{"formula": "Ga2 Te1", "sg": "P4_12_12", "xc": "r2SCANh", "heat of formation [eV atom⁻¹]": -0.2}
{"formula": "Ca1 Ga2 O4", "sg": "P2/m", "xc": "r²SCAN", "heat of formation [eV atom⁻¹]": -2.4}